Calculated properties

crystal; space group; functional; result
Ti4V2O13; C2/c; r2SCAN+rVV10; "ρ 4.26 g/cm3; signed distance to the hull of all other phases (positive above) 16 meV per atom; energy of cohesion 6.55 eV/atom"
ErGa3; Pm-3m; r2SCAN; "rigidity modulus 41 GPa; Young's modulus 104 GPa"